DFT results

Task: estimate the r²SCAN result for FeNi3Al4 [P4/mmm, no. 123].
Answer: mean Bader basin volume (Fe) 17.4 Å³, mean Bader basin volume (Ni) 17.8 Å³ and mean Bader basin volume (Al) 6.2 Å³

Task: estimate the r2SCAN+rVV10 result for Y3ScSb2 [Immm, no. 71].
Answer: mean Bader basin volume (Y) 19.6 Å³, mean Bader basin volume (Sc) 18.5 Å³ and mean Bader basin volume (Sb) 41.9 Å³

Q: What does r²SCAN give for Mg2Zr7 [P-31m]?
A: The mean Bader basin volume (Mg) is 8.9 Å³ and the mean Bader basin volume (Zr) is 27.6 Å³.

Q: What does r2SCAN+rVV10 give for In2Te3 [P21/c, no. 14]?
A: The mean Bader basin volume (In) is 24.2 Å³ and the mean Bader basin volume (Te) is 44.8 Å³.

Q: What does r²SCAN give for Ru2ZnSb [Fm-3m, no. 225]?
A: The mean Bader basin volume (Ru) is 16.4 Å³, the mean Bader basin volume (Zn) is 10.6 Å³ and the mean Bader basin volume (Sb) is 15.8 Å³.

Q: What does r2SCAN+rVV10 give for Cs8At3Br4 [C2/m, no. 12]?
A: The mean Bader basin volume (Cs) is 46.1 Å³, the mean Bader basin volume (At) is 67.9 Å³ and the mean Bader basin volume (Br) is 52.6 Å³.

Task: estimate the r²SCAN result for Ti3MoB4 [Pm, no. 6].
Answer: mean Bader basin volume (Ti) 9.2 Å³, mean Bader basin volume (Mo) 14.5 Å³ and mean Bader basin volume (B) 10.3 Å³

Task: estimate the r²SCAN result for LaCoZnGa2 [P4/mmm, no. 123].
Answer: mean Bader basin volume (La) 23.6 Å³, mean Bader basin volume (Co) 14.5 Å³, mean Bader basin volume (Zn) 17.8 Å³ and mean Bader basin volume (Ga) 20.0 Å³

Task: estimate the r²SCAN result for Sr7Os4O19 [C2/m, no. 12].
Answer: mean Bader basin volume (Sr) 15.8 Å³, mean Bader basin volume (Os) 9.9 Å³ and mean Bader basin volume (O) 12.6 Å³

Task: estimate the r²SCAN result for La6Cu5Ga [Cmmm].
Answer: mean Bader basin volume (La) 24.2 Å³, mean Bader basin volume (Cu) 24.6 Å³ and mean Bader basin volume (Ga) 27.6 Å³

Task: estimate the r²SCAN result for Sr4(CN2)N2 [Pnma].
Answer: mean Bader basin volume (Sr) 19.4 Å³, mean Bader basin volume (C) 7.1 Å³ and mean Bader basin volume (N) 21.0 Å³

Q: What does r²SCAN give for ZnO2 [Pa-3]?
A: The mean Bader basin volume (Zn) is 8.7 Å³ and the mean Bader basin volume (O) is 10.1 Å³.

Task: estimate the r²SCAN result for La3WC3 [Cmcm, no. 63].
Answer: mean Bader basin volume (La) 22.1 Å³, mean Bader basin volume (W) 20.9 Å³ and mean Bader basin volume (C) 18.0 Å³

Q: What does r2SCAN+rVV10 give for Tl3SBr [C2/m, no. 12]?
A: The mean Bader basin volume (Tl) is 30.6 Å³, the mean Bader basin volume (S) is 27.9 Å³ and the mean Bader basin volume (Br) is 36.8 Å³.

Q: What does r2SCAN+U+rVV10 give for FrFeBr4 [P21/c, no. 14]?
A: The mean Bader basin volume (Fr) is 43.1 Å³, the mean Bader basin volume (Fe) is 12.4 Å³ and the mean Bader basin volume (Br) is 39.4 Å³.

Q: What does r²SCAN give for Ba3LaAu4 [Pm]?
A: The mean Bader basin volume (Ba) is 29.0 Å³, the mean Bader basin volume (La) is 25.8 Å³ and the mean Bader basin volume (Au) is 35.2 Å³.

Task: estimate the r²SCAN result for Ba2HfO2S2 [I4/mmm, no. 139].
Answer: mean Bader basin volume (Ba) 23.7 Å³, mean Bader basin volume (Hf) 11.1 Å³, mean Bader basin volume (O) 14.4 Å³ and mean Bader basin volume (S) 29.9 Å³

Q: What does r²SCAN give for Au4Sn3Bi [Cmmm, no. 65]?
A: The mean Bader basin volume (Au) is 25.6 Å³, the mean Bader basin volume (Sn) is 20.7 Å³ and the mean Bader basin volume (Bi) is 24.6 Å³.

Task: estimate the r2SCAN+rVV10 result for SrBi [P63/mmc, no. 194].
Answer: mean Bader basin volume (Sr) 22.7 Å³ and mean Bader basin volume (Bi) 55.5 Å³

Task: estimate the r²SCAN result for Ta4Nb5Mo [P4/mmm, no. 123].
Answer: mean Bader basin volume (Ta) 18.7 Å³, mean Bader basin volume (Nb) 16.8 Å³ and mean Bader basin volume (Mo) 18.7 Å³

Task: estimate the r²SCAN result for Ta3O2 [Aem2].
Answer: mean Bader basin volume (Ta) 15.1 Å³ and mean Bader basin volume (O) 12.9 Å³

Q: What does r²SCAN give for double perovskite Ba2InSbO6?
A: The mean Bader basin volume (Ba) is 21.9 Å³, the mean Bader basin volume (In) is 10.9 Å³, the mean Bader basin volume (Sb) is 8.7 Å³ and the mean Bader basin volume (O) is 13.2 Å³.

Task: estimate the r2SCAN+rVV10 result for GeH4 [P212121, no. 19].
Answer: mean Bader basin volume (Ge) 17.7 Å³ and mean Bader basin volume (H) 11.6 Å³

Q: What does r²SCAN give for Sr3Cu8Sn4 [P63mc, no. 186]?
A: The mean Bader basin volume (Sr) is 19.2 Å³, the mean Bader basin volume (Cu) is 15.8 Å³ and the mean Bader basin volume (Sn) is 27.6 Å³.